Relaxed structures from a DFT study of GeH4 adsorbed on hydroxylated rutile SnO2(110), with 4.7 terminal OH and 4.7 bridging OH per nm²

They can include metastable forms and reference structures, such as a clean host or a free molecule. Learned potentials proposed many of the starting structures, and made any amorphous part.

A slab (GeH28O108Sn48), relaxed in r2SCAN+rVV10 with the first 90 atoms held:
185
Lattice="11.7086 0 0 4.0184 10.9974 0 0 0 32" pbc="T T F"
H 0.828 0.143 5.003
H 3.453 1.976 5.006
H 6.062 3.806 5
H 8.692 5.643 5.003
H 11.317 7.475 5.007
H 13.927 9.304 5.001
O 2.922 1.295 5.444
O 5.537 3.125 5.444
O 8.164 4.962 5.444
O 10.786 6.794 5.445
O 13.402 8.622 5.445
O 4.319 10.459 5.444
H 6.565 1.755 5.693
H 9.187 3.588 5.692
H 11.807 5.422 5.694
H 2.718 7.256 5.695
H 5.341 9.089 5.694
H 7.963 10.921 5.693
O 7.095 1.01 6.107
O 9.716 2.843 6.107
O 12.337 4.676 6.109
O 3.249 6.51 6.108
O 5.871 8.343 6.108
O 8.492 10.176 6.108
O 9.669 0.12 7.24
O 12.29 1.953 7.241
O 3.202 3.786 7.242
O 5.824 5.619 7.24
O 8.445 7.452 7.241
O 11.066 9.284 7.242
Sn 2.659 1.777 7.392
Sn 5.279 3.61 7.392
Sn 7.901 5.443 7.391
Sn 10.522 7.275 7.392
Sn 13.143 9.109 7.392
Sn 4.056 10.942 7.392
Sn 8.5 1.793 7.465
Sn 11.122 3.626 7.466
Sn 2.034 5.459 7.466
Sn 4.655 7.292 7.465
Sn 7.277 9.125 7.465
Sn 9.898 10.958 7.466
O 4.719 1.633 7.638
O 7.339 3.466 7.635
O 9.961 5.299 7.638
O 12.582 7.132 7.638
O 3.494 8.965 7.635
O 6.116 10.798 7.637
O 7.262 0.776 8.745
O 9.883 2.609 8.745
O 12.504 4.442 8.746
O 3.417 6.274 8.745
O 6.038 8.107 8.745
O 8.659 9.94 8.746
O 11.658 0.071 9.449
O 2.571 1.904 9.449
O 5.192 3.738 9.449
O 7.813 5.571 9.449
O 10.434 7.403 9.45
O 13.056 9.236 9.45
Sn 1.314 0.911 10.747
O 5.114 1.058 10.712
Sn 3.936 2.744 10.747
O 7.735 2.891 10.712
Sn 6.556 4.577 10.747
O 10.356 4.724 10.713
Sn 9.178 6.41 10.747
O 12.977 6.557 10.713
Sn 11.799 8.243 10.747
O 3.89 8.39 10.713
Sn 14.42 10.076 10.748
O 6.511 10.223 10.714
Sn 7.173 0.904 10.802
Sn 9.794 2.737 10.802
Sn 12.415 4.57 10.802
Sn 3.328 6.403 10.802
Sn 5.949 8.236 10.802
Sn 8.57 10.069 10.803
O 9.226 0.759 10.857
O 11.847 2.592 10.857
O 2.76 4.425 10.857
O 5.381 6.258 10.858
O 8.002 8.091 10.858
O 10.623 9.924 10.857
O 2.657 1.782 12.054
O 5.278 3.615 12.054
O 7.899 5.448 12.054
O 10.52 7.28 12.055
O 13.141 9.114 12.055
O 4.054 10.947 12.054
O 7.123 0.976 12.848
O 9.745 2.808 12.848
O 12.366 4.641 12.848
O 3.278 6.474 12.848
O 5.899 8.307 12.848
O 8.521 10.141 12.848
O 9.642 0.164 14.044
O 12.264 1.997 14.044
O 3.176 3.83 14.044
O 5.797 5.663 14.044
O 8.418 7.496 14.044
O 11.039 9.328 14.044
Sn 11.695 0.019 14.1
Sn 2.608 1.852 14.099
Sn 5.229 3.685 14.1
Sn 7.85 5.518 14.1
Sn 10.471 7.35 14.101
Sn 13.092 9.184 14.1
Sn 5.846 0.012 14.155
O 4.667 1.698 14.19
Sn 8.467 1.845 14.155
O 7.288 3.531 14.189
Sn 11.088 3.678 14.155
O 9.909 5.364 14.19
Sn 13.709 5.511 14.155
O 12.53 7.197 14.191
Sn 4.621 7.344 14.154
O 3.443 9.03 14.19
Sn 7.243 9.177 14.154
O 6.064 10.863 14.19
O 7.212 0.848 15.452
O 9.833 2.683 15.453
O 12.453 4.515 15.453
O 3.366 6.348 15.451
O 5.987 8.181 15.451
O 8.609 10.015 15.452
O 11.607 0.146 16.156
O 2.52 1.979 16.156
O 5.141 3.811 16.156
O 7.764 5.644 16.155
O 10.383 7.477 16.158
O 13.004 9.31 16.156
O 5.065 1.119 17.266
O 7.683 2.951 17.259
O 10.308 4.786 17.269
O 12.927 6.618 17.264
O 3.84 8.45 17.262
O 6.462 10.283 17.262
Sn 1.283 0.96 17.434
Sn 3.905 2.792 17.436
Sn 6.525 4.626 17.435
Sn 9.145 6.458 17.438
Sn 11.767 8.291 17.437
Sn 14.388 10.123 17.434
Sn 7.125 0.975 17.509
Sn 9.743 2.81 17.51
Sn 12.368 4.641 17.51
Sn 3.279 6.474 17.509
Sn 5.9 8.306 17.506
Sn 8.521 10.14 17.51
O 9.203 0.801 17.663
O 11.82 2.632 17.666
O 2.736 4.465 17.66
O 5.356 6.299 17.66
O 7.976 8.132 17.662
O 10.598 9.965 17.663
O 2.69 1.741 18.793
O 5.309 3.576 18.794
O 7.929 5.407 18.793
O 10.55 7.242 18.796
O 13.173 9.074 18.794
O 4.093 10.896 18.79
H 3.219 0.994 19.207
H 5.84 2.831 19.208
H 8.46 4.656 19.204
H 11.08 6.498 19.211
H 13.704 8.329 19.207
H 4.626 10.144 19.197
O 6.869 1.461 19.457
O 9.459 3.299 19.455
O 12.121 5.134 19.458
O 3.019 6.957 19.457
O 5.636 8.795 19.455
O 8.256 10.623 19.458
H 6.35 0.778 19.905
H 8.926 2.616 19.888
H 11.621 4.446 19.919
H 2.484 6.278 19.895
H 5.109 8.116 19.899
H 7.725 9.944 19.899
H 12.133 2.243 20.718
H 10.1 0.869 21.173
Ge 11.476 1.267 21.682
H 0.642 0.026 21.808
H 11.337 1.922 23.05

A slab (GeH28O108Sn48), relaxed in r2SCAN+rVV10 with the first 90 atoms held:
185
Lattice="11.7086 0 0 4.0184 10.9974 0 0 0 32" pbc="T T F"
H 0.828 0.143 5.003
H 3.453 1.976 5.006
H 6.062 3.806 5
H 8.692 5.643 5.003
H 11.317 7.475 5.007
H 13.927 9.304 5.001
O 2.922 1.295 5.444
O 5.537 3.125 5.444
O 8.164 4.962 5.444
O 10.786 6.794 5.445
O 13.402 8.622 5.445
O 4.319 10.459 5.444
H 6.565 1.755 5.693
H 9.187 3.588 5.692
H 11.807 5.422 5.694
H 2.718 7.256 5.695
H 5.341 9.089 5.694
H 7.963 10.921 5.693
O 7.095 1.01 6.107
O 9.716 2.843 6.107
O 12.337 4.676 6.109
O 3.249 6.51 6.108
O 5.871 8.343 6.108
O 8.492 10.176 6.108
O 9.669 0.12 7.24
O 12.29 1.953 7.241
O 3.202 3.786 7.242
O 5.824 5.619 7.24
O 8.445 7.452 7.241
O 11.066 9.284 7.242
Sn 2.659 1.777 7.392
Sn 5.279 3.61 7.392
Sn 7.901 5.443 7.391
Sn 10.522 7.275 7.392
Sn 13.143 9.109 7.392
Sn 4.056 10.942 7.392
Sn 8.5 1.793 7.465
Sn 11.122 3.626 7.466
Sn 2.034 5.459 7.466
Sn 4.655 7.292 7.465
Sn 7.277 9.125 7.465
Sn 9.898 10.958 7.466
O 4.719 1.633 7.638
O 7.339 3.466 7.635
O 9.961 5.299 7.638
O 12.582 7.132 7.638
O 3.494 8.965 7.635
O 6.116 10.798 7.637
O 7.262 0.776 8.745
O 9.883 2.609 8.745
O 12.504 4.442 8.746
O 3.417 6.274 8.745
O 6.038 8.107 8.745
O 8.659 9.94 8.746
O 11.658 0.071 9.449
O 2.571 1.904 9.449
O 5.192 3.738 9.449
O 7.813 5.571 9.449
O 10.434 7.403 9.45
O 13.056 9.236 9.45
Sn 1.314 0.911 10.747
O 5.114 1.058 10.712
Sn 3.936 2.744 10.747
O 7.735 2.891 10.712
Sn 6.556 4.577 10.747
O 10.356 4.724 10.713
Sn 9.178 6.41 10.747
O 12.977 6.557 10.713
Sn 11.799 8.243 10.747
O 3.89 8.39 10.713
Sn 14.42 10.076 10.748
O 6.511 10.223 10.714
Sn 7.173 0.904 10.802
Sn 9.794 2.737 10.802
Sn 12.415 4.57 10.802
Sn 3.328 6.403 10.802
Sn 5.949 8.236 10.802
Sn 8.57 10.069 10.803
O 9.226 0.759 10.857
O 11.847 2.592 10.857
O 2.76 4.425 10.857
O 5.381 6.258 10.858
O 8.002 8.091 10.858
O 10.623 9.924 10.857
O 2.657 1.782 12.054
O 5.278 3.615 12.054
O 7.899 5.448 12.054
O 10.52 7.28 12.055
O 13.141 9.114 12.055
O 4.054 10.947 12.054
O 7.123 0.976 12.848
O 9.744 2.809 12.848
O 12.365 4.642 12.848
O 3.277 6.475 12.848
O 5.899 8.308 12.848
O 8.52 10.141 12.848
O 9.642 0.165 14.045
O 12.263 1.998 14.044
O 3.175 3.83 14.044
O 5.797 5.663 14.044
O 8.418 7.497 14.044
O 11.039 9.329 14.044
Sn 11.695 0.02 14.1
Sn 2.607 1.853 14.1
Sn 5.229 3.686 14.1
Sn 7.85 5.519 14.1
Sn 10.471 7.351 14.101
Sn 13.092 9.184 14.1
Sn 5.845 0.013 14.155
O 4.667 1.699 14.191
Sn 8.466 1.846 14.155
O 7.287 3.532 14.189
Sn 11.087 3.679 14.155
O 9.909 5.364 14.191
Sn 13.708 5.511 14.155
O 12.53 7.197 14.191
Sn 4.621 7.344 14.154
O 3.442 9.03 14.19
Sn 7.242 9.178 14.155
O 6.064 10.863 14.19
O 7.212 0.849 15.453
O 9.832 2.684 15.453
O 12.453 4.515 15.453
O 3.365 6.349 15.452
O 5.987 8.182 15.451
O 8.608 10.015 15.453
O 11.607 0.147 16.156
O 2.52 1.98 16.156
O 5.14 3.812 16.156
O 7.763 5.645 16.155
O 10.383 7.478 16.158
O 13.003 9.31 16.157
O 5.065 1.12 17.267
O 7.682 2.952 17.259
O 10.307 4.787 17.268
O 12.926 6.618 17.266
O 3.839 8.451 17.262
O 6.461 10.284 17.262
Sn 1.283 0.96 17.434
Sn 3.904 2.793 17.436
Sn 6.524 4.627 17.435
Sn 9.144 6.459 17.438
Sn 11.766 8.291 17.438
Sn 14.387 10.124 17.434
Sn 7.125 0.976 17.51
Sn 9.742 2.811 17.51
Sn 12.366 4.641 17.511
Sn 3.278 6.475 17.509
Sn 5.899 8.307 17.507
Sn 8.52 10.141 17.511
O 9.203 0.802 17.663
O 11.819 2.632 17.667
O 2.735 4.466 17.66
O 5.355 6.3 17.66
O 7.976 8.133 17.662
O 10.598 9.965 17.664
O 2.688 1.742 18.793
O 5.309 3.577 18.794
O 7.927 5.41 18.792
O 10.55 7.241 18.796
O 13.173 9.075 18.794
O 4.094 10.894 18.789
H 3.217 0.996 19.208
H 5.839 2.832 19.208
H 8.458 4.659 19.203
H 11.079 6.496 19.211
H 13.704 8.33 19.208
H 4.628 10.143 19.195
O 6.872 1.464 19.458
O 9.455 3.302 19.454
O 12.116 5.128 19.46
O 3.019 6.959 19.457
O 5.636 8.795 19.455
O 8.256 10.624 19.458
H 6.355 0.781 19.908
H 8.919 2.62 19.885
H 11.614 4.439 19.917
H 2.488 6.28 19.897
H 5.107 8.117 19.899
H 7.726 9.944 19.899
H 12.052 2.206 20.743
H 10.003 0.815 21.064
Ge 11.342 1.221 21.659
H 4.522 10.981 21.837
H 11.114 1.871 23.018

A slab (GeH28O108Sn48), relaxed in r2SCAN+rVV10 with the first 90 atoms held:
185
Lattice="11.7086 0 0 4.0184 10.9974 0 0 0 32" pbc="T T F"
H 0.828 0.143 5.003
H 3.453 1.976 5.006
H 6.062 3.806 5
H 8.692 5.643 5.003
H 11.317 7.475 5.007
H 13.927 9.304 5.001
O 2.922 1.295 5.444
O 5.537 3.125 5.444
O 8.164 4.962 5.444
O 10.786 6.794 5.445
O 13.402 8.622 5.445
O 4.319 10.459 5.444
H 6.565 1.755 5.693
H 9.187 3.588 5.692
H 11.807 5.422 5.694
H 2.718 7.256 5.695
H 5.341 9.089 5.694
H 7.963 10.921 5.693
O 7.095 1.01 6.107
O 9.716 2.843 6.107
O 12.337 4.676 6.109
O 3.249 6.51 6.108
O 5.871 8.343 6.108
O 8.492 10.176 6.108
O 9.669 0.12 7.24
O 12.29 1.953 7.241
O 3.202 3.786 7.242
O 5.824 5.619 7.24
O 8.445 7.452 7.241
O 11.066 9.284 7.242
Sn 2.659 1.777 7.392
Sn 5.279 3.61 7.392
Sn 7.901 5.443 7.391
Sn 10.522 7.275 7.392
Sn 13.143 9.109 7.392
Sn 4.056 10.942 7.392
Sn 8.5 1.793 7.465
Sn 11.122 3.626 7.466
Sn 2.034 5.459 7.466
Sn 4.655 7.292 7.465
Sn 7.277 9.125 7.465
Sn 9.898 10.958 7.466
O 4.719 1.633 7.638
O 7.339 3.466 7.635
O 9.961 5.299 7.638
O 12.582 7.132 7.638
O 3.494 8.965 7.635
O 6.116 10.798 7.637
O 7.262 0.776 8.745
O 9.883 2.609 8.745
O 12.504 4.442 8.746
O 3.417 6.274 8.745
O 6.038 8.107 8.745
O 8.659 9.94 8.746
O 11.658 0.071 9.449
O 2.571 1.904 9.449
O 5.192 3.738 9.449
O 7.813 5.571 9.449
O 10.434 7.403 9.45
O 13.056 9.236 9.45
Sn 1.314 0.911 10.747
O 5.114 1.058 10.712
Sn 3.936 2.744 10.747
O 7.735 2.891 10.712
Sn 6.556 4.577 10.747
O 10.356 4.724 10.713
Sn 9.178 6.41 10.747
O 12.977 6.557 10.713
Sn 11.799 8.243 10.747
O 3.89 8.39 10.713
Sn 14.42 10.076 10.748
O 6.511 10.223 10.714
Sn 7.173 0.904 10.802
Sn 9.794 2.737 10.802
Sn 12.415 4.57 10.802
Sn 3.328 6.403 10.802
Sn 5.949 8.236 10.802
Sn 8.57 10.069 10.803
O 9.226 0.759 10.857
O 11.847 2.592 10.857
O 2.76 4.425 10.857
O 5.381 6.258 10.858
O 8.002 8.091 10.858
O 10.623 9.924 10.857
O 2.657 1.782 12.054
O 5.278 3.615 12.054
O 7.899 5.448 12.054
O 10.52 7.28 12.055
O 13.141 9.114 12.055
O 4.054 10.947 12.054
O 7.123 0.977 12.848
O 9.744 2.809 12.848
O 12.365 4.642 12.848
O 3.278 6.475 12.848
O 5.898 8.308 12.848
O 8.52 10.141 12.848
O 9.642 0.165 14.044
O 12.263 1.998 14.045
O 3.176 3.831 14.044
O 5.797 5.664 14.044
O 8.418 7.497 14.044
O 11.039 9.33 14.044
Sn 11.694 0.02 14.1
Sn 2.607 1.853 14.099
Sn 5.229 3.686 14.099
Sn 7.85 5.519 14.099
Sn 10.471 7.352 14.1
Sn 13.092 9.184 14.101
Sn 5.845 0.014 14.155
O 4.666 1.699 14.19
Sn 8.466 1.846 14.155
O 7.288 3.532 14.19
Sn 11.087 3.679 14.155
O 9.909 5.365 14.19
Sn 13.708 5.512 14.155
O 12.53 7.198 14.191
Sn 4.621 7.345 14.155
O 3.442 9.031 14.19
Sn 7.242 9.178 14.154
O 6.063 10.864 14.191
O 7.211 0.851 15.453
O 9.832 2.683 15.453
O 12.453 4.517 15.453
O 3.365 6.349 15.453
O 5.986 8.183 15.452
O 8.608 10.015 15.451
O 11.605 0.147 16.156
O 2.519 1.981 16.155
O 5.142 3.813 16.155
O 7.763 5.645 16.156
O 10.384 7.479 16.156
O 13.004 9.312 16.157
O 5.063 1.121 17.262
O 7.686 2.954 17.267
O 10.306 4.786 17.262
O 12.928 6.62 17.269
O 3.839 8.453 17.264
O 6.461 10.285 17.264
Sn 1.281 0.96 17.433
Sn 3.904 2.795 17.433
Sn 6.525 4.627 17.436
Sn 9.146 6.46 17.435
Sn 11.766 8.293 17.437
Sn 14.387 10.125 17.437
Sn 7.123 0.978 17.512
Sn 9.745 2.81 17.511
Sn 12.365 4.644 17.51
Sn 3.279 6.476 17.51
Sn 5.899 8.309 17.509
Sn 8.521 10.141 17.506
O 9.2 0.802 17.664
O 11.823 2.634 17.662
O 2.734 4.467 17.663
O 5.357 6.3 17.66
O 7.977 8.134 17.661
O 10.597 9.966 17.661
O 2.691 1.738 18.79
O 5.31 3.577 18.792
O 7.93 5.411 18.794
O 10.55 7.242 18.794
O 13.172 9.075 18.796
O 4.086 10.908 18.794
H 3.226 0.99 19.198
H 5.837 2.829 19.208
H 8.461 4.667 19.208
H 11.081 6.495 19.206
H 13.701 8.33 19.21
H 4.617 10.162 19.206
O 6.857 1.461 19.459
O 9.49 3.295 19.459
O 12.095 5.125 19.457
O 3.028 6.966 19.458
O 5.639 8.791 19.457
O 8.262 10.631 19.454
H 6.319 0.785 19.897
H 8.967 2.614 19.905
H 11.557 4.446 19.89
H 2.525 6.276 19.913
H 5.106 8.112 19.895
H 7.735 9.953 19.901
H 3.111 4.24 20.689
H 3.879 2.03 21.496
H 1.456 2.589 21.556
Ge 2.863 3.144 21.711
H 3.034 3.711 23.114
